Simulation summary

Calculations on platinum at the Σ5 (310)[001] symmetric tilt grain boundary in bcc molybdenum (one solute atom per 0.78 nm²) with GGA-PBEsol (remark: only its sign in r2SCAN was checked against measurements) yield a Rice-Wang change in the work of separation per solute atom (negative if embrittling) (solute at its most stable site on either fracture surface) of -0.78 eV.
Calculations on Mg at the fcc Cu Σ13 (320)[001] symmetric tilt boundary (one solute atom per 0.69 nm²) with RPBE (remark: only its sign in r2SCAN was checked against measurements) yield a Rice-Wang change in the work of separation per solute atom (negative if embrittling) (solute at its most stable site on either fracture surface) of 0.09 eV.